Simulation summary

Calculations on cubic Be7 Cd24 Se32 Zn1 [P-43m] with r2SCAN+rVV10 yield a density of 5.49 g/cm³, an energy above competing phases of 34 meV/atom and a cohesive energy of 3.03 eV/atom. With r2SCAN meta-GGA, we obtain for orthorhombic Ga4 Pt4 Tb3 [Immm] a density of 12.26 g/cm³, an energy above competing phases of 3 meV/atom and a states at Fermi level of 0.51 per eV per atom. Calculations on cubic Al1 Cu1 Pd2 [Fm-3m] with r2SCAN meta-GGA yield a density of 9.28 g/cm³, an energy above competing phases of 13 meV/atom, a cohesive energy of 4.55 eV/atom and a states at Fermi level of 0.39 per eV per atom. With r2SCAN meta-GGA, we obtain for tetragonal Mg3 O7 Zr2 [I4/mmm] a density of 3.86 g/cm³, an energy above competing phases of 637 meV/atom and a cohesive energy of 5.75 eV/atom.